DFT results

## Cs1 O2 Sc1 in P4/nmm
DFT (r2SCAN) results
formation energy from the elements: -2.90 eV atom⁻¹

## As2 Mo6 Nd1 Te6 in R-3
DFT (r2SCAN) results
formation energy from the elements: -0.45 eV atom⁻¹

## Bi2 In4 Pb1 Te1 in P4mm
r2SCAN+rVV10 results
formation energy from the elements: -0.07 eV atom⁻¹

## alpha-NaAsF6
DFT (r2SCAN) results
formation energy from the elements: -2.58 eV atom⁻¹

## H2 La1 Li1 O1 in Pnma
DFT (r2SCAN) results
formation energy from the elements: -1.58 eV atom⁻¹

## Mg14 Sn1 Te16 in Imm2
r2SCAN+rVV10 results
formation energy from the elements: -0.92 eV atom⁻¹

## Hf8 N12 Sc1 Ti1 in C2/m
DFT-LDA results
formation energy from the elements: -2.02 eV atom⁻¹

## Bi1 Cu1 S1 in P1
DFT (r2SCAN) results
formation energy from the elements: -0.17 eV atom⁻¹

## Ga4 O9 Sc2 in P-3c1
DFT (r2SCAN) results
formation energy from the elements: -2.63 eV atom⁻¹

## Pd1 Re3 Ta4 in P4/mmm
DFT (r2SCAN) results
formation energy from the elements: -0.36 eV atom⁻¹

## H1 Na1 in Pm-3m
r2SCAN+rVV10 results
formation energy from the elements: -0.16 eV atom⁻¹
experiment: H1 Na1 (rock-salt, Fm-3m): formation enthalpy = -13.7 kcal/mol, or -0.297 eV/atom (298 K)

## Ga3 Si5 Te8 Zr8 in Pm
DFT (r2SCAN) results
formation energy from the elements: -0.84 eV atom⁻¹